{"compound": "Ni3Sn4(100)/Cu2HgSiSe4(010) interface", "method": "r²SCAN+rVV10", "shortest nearest-neighbour distance across the interface [angstrom]": 2.25, "interface dipole [eV]": -0.54}
{"compound": "GdInO3(10-10)/As2Se3(010) interface", "method": "r²SCAN+rVV10", "work of interfacial separation [J/m²]": 0.43, "shortest nearest-neighbour distance across the interface [angstrom]": 2.76, "interface dipole [eV]": 0.03}
{"compound": "Rh2O3(100)/B6O(01-12) interface", "method": "r²SCAN+rVV10", "work of interfacial separation [J/m²]": 3.84, "shortest nearest-neighbour distance across the interface [angstrom]": 1.42, "interface dipole [eV]": -1.61}
{"compound": "AgMg(110) on ZnTiO3(0001) (ilmenite structure)", "method": "r²SCAN+rVV10", "vertical distance across the interface [angstrom]": 1.71}
{"compound": "largely disordered Ir3Pb on top of ZrO2", "method": "r2SCAN meta-GGA", "remark": "a learned potential made the glass", "metal work function after separation from the dielectric [eV]": 4.337, "work of separation W_sep without relaxation [J/m²]": 1.004}
{"compound": "Zr2Rh/AlN(0001) interface", "method": "r²SCAN with HSE06 band edges", "remark": "this method failed its lab check", "electron barrier height [eV]": 2.86, "hole barrier height [eV]": 2.74}
{"compound": "P63/mmc TaS2(0001) on P63/mmc MoTe2(0001)", "method": "r²SCAN+rVV10", "remark": "this method failed a lab check: work of separation", "work of interfacial separation [J/m²]": 0.35}
{"compound": "PrCd(111)/SrIn2P2(0001) interface", "method": "r²SCAN+rVV10", "remark": "this method failed a lab check: work of separation", "work of interfacial separation [J/m²]": 2.38}